DFT results

## Ag<sub>3</sub>Ca (Pm-3m)
DFT-r2SCAN results
density of states within about 0.4 eV of the Fermi energy: 0.418 states/eV per atom

## ScTiN2 (P4/nmm), 2 + 2 superlattice
DFT-PBE results
density of states within about 0.4 eV of the Fermi energy: 0.283 states/eV per atom

## L10 CuPd
WC results
remark: doubtful
density of states within about 0.4 eV of the Fermi energy: 0.648 states/eV per atom

## Ag (Fm-3m)
DFT-PBEsol results
density of states within about 0.4 eV of the Fermi energy: 0.277 states/eV per atom